Crystal & Symmetry & Case & Method & Remark & Result \\
\hline
reaction Al(C2H5)(Cp)* → Al(C2H5)* + (Cp)* on Al/Cu-terminated η2-CuAl(001) (axes b < c < a) & - & - & rev-vdW-DF2 & - & r(Al···C) of the scissile bond in the transition structure 3.08 Å; ν‡ (magnitude of the imaginary frequency, fixed slab) 23 cm-1; zero-point vibrational energy correction to the forward reaction barrier 0.00 eV \\
Ga-Zn-O in the amorphous phase (Ga:Zn at. ratio 5:1) & - & Ga atom (with a share of the trapped electrons; neighbours O at 1.89, 1.90 and 1.93 Å; nearest metal Ga at 2.63 Å; 1.65 Å from the defect) at an O vacancy (charge 0; the missing O was bonded to 3 Ga; nearest metals Ga at 1.6 Å, Ga at 1.7 Å, Ga at 2.3 Å, Ga at 3.2 Å and Ga at 3.3 Å) & LAK ΔSCF on r2SCAN geometries & not checked against measurements; a learned potential made the glass; includes a lasting rearrangement of the glass & ΔE_B(Ga 2p) with respect to the pristine-film Ga average -0.25 eV \\
Pt-Al compound PtAl₂ & Fm3̄m, #225 & fluorite-type structure, in uniaxial strain normal to (110), lateral lattice held & r²SCAN & past the first instability in r2SCAN & volume change at 18% tensile strain 18.0 %; volume change at 21% tensile strain 21.0 %; volume change at 24% tensile strain 24.0 %; volume change at 27% tensile strain 27.0 % \\
3C-CSi & F4̄3m, #216 & defect pair of boron at the carbon position and interstitial hydrogen, 3C polytype, charge +1, spin 1/2, about C2v symmetry, nucleus: H with 1 B at 1.18 Å and 2 Si at 1.72 Å, part of the defect, 1.18 Å from the atom with the most spin & r2SCAN on HSE06 geometries & probably depends on the cell's size & ¹H Fermi contact coupling -10.3 MHz; axial component b of the ¹H hyperfine tensor (with A∥ = a + 2b) -3.85 MHz; atomic spin population (Voronoi partitioning) 0.009 electrons \\
gas-phase reaction Ge(allyl)2 → Ge(allyl) + allyl & - & - & a collision-limit estimate on CCSD(T)//PBE0-D3(BJ) & not checked against measurements; the program warned about an electronic state & log10 of the upper-bound first-order rate constant (s⁻¹) in the high-pressure limit at 300 °C 0.5 \\
Pd2Si & P-62m & dissolved Cd, rich limits set by the pure elements or spontaneous vacancies, ignoring other compounds & optB86b-vdW on r2SCAN geometries & the same calculation in r2SCAN missed its lab check & equilibrium activation energy Q for diffusion via Pd vacancies in the Pd-rich limit, measured from its lowest-energy site 4.75 eV; equilibrium activation energy Q for diffusion via Pd vacancies in the Si-rich limit, measured from its lowest-energy site 1.79 eV \\
substitutional C at the Si site near the interface between SiO₂ and the polar faces of 4H-SiC & - & 1.3 Å into the amorphous SiO2 from interface 1, the Si face, (0001), of 4H-SiC against SiO2, at a site bonded to 4 O & r²SCAN & one site in one model; shallow levels aren't counted & charge state stable throughout the bandgap of 4H-SiC 0.00 e \\
reaction Rh(cod)(Cp)* → Rh(cyclo[CCH2CH2CHCHCH2CH2CH])(Cp)* + H* on Rh(211) precovered with 7.9 O per nm² & - & 1.78 nm² cell, cod: 1,5-cyclooctadiene & RPBE//rev-vdW-DF2 & the barrier may be too high, as the path starts above the reactants' lowest state; the layer rearranges into a higher form than its reference, and a lower one may exist & E_TS relative to the gas-phase reactant 3.16 eV; E_TS(covered) − E_TS(clean), both relative to the gas phase 2.61 eV \\
ZrSiO4 & I41/amd & P on Si's site next to interstitial H, charge -1, spin 1/2, about C1 symmetry, nucleus: Zr with 8 O at 2.20 to 2.36 Å, with the most spin & r2SCAN on HSE06 geometries & not checked against measurements; this charge is never the stable one & ⁹¹Zr nuclear quadrupole coupling constant (NQCC) -39.8 MHz \\
am-InGaZnO₄ with a surface OH concentration of 6.9 per nm² & - & C atom (bonded to 3 H and N; one of 8 alike) of intact adsorbed Hf(NMe2)4, coverage 0.86 per nm² & PBEsol ΔSCF on r2SCAN+rVV10 geometries & not checked against measurements; one small patch, and a learned potential made the glass; the surface is metastable, as it has a lower form & core-level C 1s binding-energy shift relative to C bonded to 3 H and N in gaseous Hf(NMe2)4, a mean over 8 such atoms -0.52 eV \\
Bi3SbTe6 & R-3m & interstitial Ar, an ordered alloy & HSE06 & the guest may have taken a host atom's site & shortest Ar–Bi separation, defect charge +4 3.27 Å \\
amorphous In-Ga-Zn oxide (In:Ga:Zn = 3:1:1) & - & O atom (bonded to 3 In and 1 Zn at 2.03 to 2.26 Å), defect-free, quenched sample 6 & HSE06 on r2SCAN geometries & such values missed their lab check; a learned potential made the glass & C_Q (e²qQ/h) of ¹⁷O 2.64 MHz \\
In-Ga-O in the amorphous phase (In:Ga at. ratio 3:1) & - & O atom (neighbours In at 2.07 Å (which has 6 O), In at 2.14 Å (6 O), In at 2.15 Å (5 O), In at 2.61 Å (7 O); 2.58 Å from the defect) at interstitial H (charge -1; as H on metal; nearest metals In at 1.9 Å, In at 1.9 Å, In at 2.4 Å, In at 3.1 Å and In at 3.2 Å) & r²SCAN & such values missed their lab check; a learned potential made the glass; usually not the lowest form at this charge & C_Q (e²qQ/h) of ¹⁷O 1.93 MHz; EFG asymmetry parameter η 0.36 \\
TiAlN₂ (titanium aluminum nitride) & I4₁/amd, #141 & interstitial palladium, an ordered alloy & r²SCAN & - & net Bader charge of palladium -0.54 e; μ(Pd) 0 μB; trace of the relaxation volume tensor 26.3 Å³; shortest Pd-N interatomic distance 1.95 Å; shortest Pd-Al interatomic distance 2.16 Å; shortest Pd-Ti interatomic distance 2.39 Å \\
Pt on Si's site near the interface of pseudomorphic Si0.75Ge0.25 on Si(001) & - & 2.1 Å into the Si0.75Ge0.25 from interface 1, at a site bonded to 4 Si & TASK & one site in one model & U_eff = E(q+1) + E(q−1) − 2E(q) at q = +1 0.16 eV; U_eff = E(q+1) + E(q−1) − 2E(q) at q = 0 0.61 eV; U_eff = E(q+1) + E(q−1) − 2E(q) at q = -1 0.34 eV \\
wurtzite AlN & P63mc & C on N's site next to Si on Al's site, charge +1, Cs symmetry, atom: the defect's Si, with 3 N and 1 C as neighbours & r²SCAN & - & largest principal self-force constant with all other atoms frozen 33.3 eV/Å²; middle eigenvalue of the on-site force-constant matrix with all other atoms held fixed 29.7 eV/Å²; minimum principal value of the onsite force-constant tensor Φ_ii (all other atoms clamped) 26.4 eV/Å² \\